First-principles data

With r2SCAN+rVV10, we obtain for the reaction [C5H7O2]* + Ru(dmbd)(CO)3 → [C5H7O2]Ru(dmbd)(CO)2* + CO (Ru(dmbd)(CO)3 = tricarbonyl(2,3-dimethylbutadiene)ruthenium) at a full inhibitor layer of acetylacetone (enol) (bound by Hacac + NH2* → C5H7O2* + NH3; 3.4 per nm²), less one molecule per cell, on amorphous Si₃N₄, surface groups: 4.3 NH₂/nm² + 4.3 NH/nm² (cell footprint 1.16 nm²) (remark: not checked against measurements; an unconfirmed saddle; its edge-sharing tetrahedra may be unusually reactive; one patch of a glass that a learned potential made; the slab has a lower form) an apparent barrier (transition state vs. separated reactants) of 1.09 eV and a transition-state energy relative to the adsorbed state of 1.87 eV.